DFT results

1. HfCrSr2O6 (space group Fm-3m): GGA-PBEsol formation enthalpy -3.0 eV/atom
2. ordered Cd0.5Hg0.5Se (space group P3m1), (0001) in-plane biaxial strain of +1%, no out-of-plane cell relaxation: r²SCAN (remark: doubtful: the gap is so narrow that the bands may be crossed or inverted) computed minimum direct band gap 0.062 eV